KBiW2O8(010) (C2/c) was studied in DFT (r2SCAN), where its surface energy equals 0.51 J/m².
Within r2SCAN+rVV10, Zr24P8H(102) (P2) is found to have a surface energy of 2.15 J/m².
Within r2SCAN+rVV10, the (310) surface of HgZn3Te4 (P-43m) (remark: perhaps lowered by a distortion) is found to have a surface energy of 0.46 J/m².
Within r2SCAN+rVV10, Hf2InC MAX phase(10-10) is found to have a surface energy of 2.18 J/m².
Nb3Ge(100) (P4_2/n) was studied in r2SCAN+rVV10, where its surface energy equals 2.59 J/m².
Within DFT (r2SCAN), the (01-12) surface of Ti3N (R-3c) is found to have a surface energy of 2.32 J/m².
Within r2SCAN+rVV10, Cd2Zn2Te3Se(11-1) (C2) is found to have a surface energy of 0.42 J/m².
Within DFT (r2SCAN), Ir2NbAl(102) (P4/mmm) is found to have a surface energy of 2.49 J/m².
β-NaCaAlF6(11-20) was studied in DFT (r2SCAN), where its surface energy equals 0.68 J/m².
Ta2As4O15(111) (P2_1) was studied in DFT (r2SCAN) (remark: may be polar), where its surface energy equals 0.73 J/m².
Ru2B3(10-13) (P6_3/mmc) was studied in DFT (r2SCAN), where its surface energy equals 2.88 J/m².
Within DFT (r2SCAN), Zr2Ni2Ag(001) (P4/mbm) (spin-unpolarized) is found to have a surface energy of 1.96 J/m².